DFT results

Compound; Symmetry; System; Method; Remark; Surface energy γ [J m-2]
elpasolite (AlNaK2F6); -; (110) slab, 5.7 Å film; DFT-r2SCAN; -; 0.58
GaCa; Cmcm; (100) slab, 7.9 Å film; DFT-PBEsol; -; 0.81
tetragonal rutile SnO2; -; (110) slab, 10.1 Å film; TPSS; doubtful: it includes the strain energy of another functional's geometry; 1.16
AgCo; P-6m2; (11-20) slab, 4.0 Å film; DFT-PBEsol; -; 1.47
thortveitite-type Mg2As2O7; -; (110) slab, 10.3 Å film; DFT-PBE; -; 0.42
Si2CGe; P-4m2; (100) slab, 5.2 Å film; DFT-PBE; doubtful: it includes the strain energy of another functional's geometry; 1.00
MnP-type ZrTe; -; (001) slab, 14.1 Å film; DFT-PBE; -; 1.03
ZrHfN2; P-6m2; (11-20) slab, 7.9 Å film; PET-OMAD-S (machine-learned potential); -; 2.53